[HSE] RbMg₂TlBi₂ (P4mm): calculated minimum direct band gap = 1.15 eV, bandgap calculated with spin–orbit coupling (SOC) = 0.00 eV
[HSE] RbYbS₂ (R3̄m): calculated minimum direct band gap = 2.27 eV
[HSE] Sc₁₁Sb₃O₂₄ (P1): calculated minimum direct band gap = 4.72 eV, bandgap calculated with spin–orbit coupling (SOC) = 4.72 eV, calculated spin-orbit-corrected direct band-gap energy = 4.72 eV
[HSE] Rb₃PmSm₂S₆ (C2/m) (remark: 4f levels left out): calculated minimum direct band gap = 3.47 eV
[HSE] CsK₂CuO₂ (Pnnm): calculated minimum direct band gap = 3.18 eV, bandgap calculated with spin–orbit coupling (SOC) = 3.02 eV
[HSE] Na₂Sr₃PaS₆ (C2/m): calculated minimum direct band gap = 2.13 eV
[HSE] Cs(UO₂)₂(C₂O₄)₂(OH)·H₂O (P2₁/m): calculated minimum direct band gap = 4.28 eV, bandgap calculated with spin–orbit coupling (SOC) = 3.99 eV, calculated spin-orbit-corrected direct band-gap energy = 3.99 eV
[HSE] CsK₂CdBr₅ (I4/mcm): calculated minimum direct band gap = 4.17 eV, bandgap calculated with spin–orbit coupling (SOC) = 3.96 eV
[r²SCAN+rVV10] K₂TlGaI₄ (P2/m): calculated minimum direct band gap = 3.15 eV, bandgap calculated with spin–orbit coupling (SOC) = 2.94 eV
[HSE] PaPuBr6 (C2/m): calculated minimum direct band gap = 0.73 eV
[GW (G0W0@r²SCAN)] Mg₂Sn₂As₃P (C2): calculated minimum direct band gap = 1.67 eV, quasi-particle pole strength at the valence band top = 0.76, quasi-particle pole strength at the conduction band bottom = 0.78, bandgap calculated with spin–orbit coupling (SOC) = 1.62 eV, calculated spin-orbit-corrected direct band-gap energy = 1.62 eV
[HSE] Gd₂NBr₃ (P1̄): calculated minimum direct band gap = 4.26 eV